Simulation summary

| Compound | Symmetry | Theory | Remark | Result | experiment |
|---|---|---|---|---|---|
| tetragonal Pd₃P | I-4, #82 | DFT (r2SCAN) | - | ρ 10.15 g/cc; decomposition energy (negative if stable) 46 meV atom⁻¹; cohesive energy 4.38 eV/atom; DOS(EF) 0.41 per eV per atom | Pd3P (Pnma): density 10.275 g/cm³ (x-ray) |
| Li2SrSnO4 | I-42m | r2SCAN+rVV10 | - | average volume per atom 12.5 A^3/atom | - |
| CrTi2O6 | C2/m | r2SCAN+U | - | bulk modulus B 223 GPa | - |
| monoclinic Ba₃Sn₂P₄ | P2₁/c, #14 | strained cells' stresses (r2SCAN+rVV10) | - | longitudinal modulus M passed to AMSET 77 GPa | - |
| tetragonal Y₂PbTe | I4₁/amd, #141 | Boltzmann equation in r2SCAN+rVV10 | without scattering by electrons; metallic, and in good metals electrons carry most of the heat; the lattice part leaves out scattering by electrons, so may be too high | ratio of largest to smallest principal lattice thermal conductivity at 300 K from the phonon Boltzmann equation at the r²SCAN level 1.98; worst-direction phonon thermal conductivity kph at 300 K (Boltzmann transport, r2SCAN) 9.45 W/mK; direction-averaged lattice thermal conductivity κL at 300 K from dispersion-corrected r2SCAN 15.6 W/mK | - |
| hexagonal Zr₁₀Sn₃Bi₃ | P-62m, #189 | r2SCAN+rVV10 | - | formation enthalpy -0.56 eV/atom | - |
| tetragonal MgZr₃Pd₁₂(112) | P4/mmm, #123 | DFT (r2SCAN) | - | surface energy σ 1.92 J m⁻² | - |
| indium vanadate-III | - | AMSET (on r2SCAN's bands) | - | μe in the photodiode 3.8 cm2/V·s; μh (photodiode) 8.2 cm2/V·s | - |